DFT results

Hf1 Ru2 Si2 (100) [I4/mmm, No. 139], 8.1 Å film
functional: PET-OMAD-S (machine-learned potential)
E_surf: 2.54 J/m2

Nb3 Si2 [P4/mbm, No. 127], substitutional Pb on the Nb site (6-fold site), 1 in 18
functional: r2SCAN
substitution energy: 4.78 eV

Ir3Zn2 [R-3m], Hg substituting for Zn, 1 in 14
functional: HSE06
DOS within ~0.4 eV of E_F: 0.408 states/eV per atom

Mg2Zn3S5 [I-4m2]
functional: HSE06
calculated band gap: 3.65 eV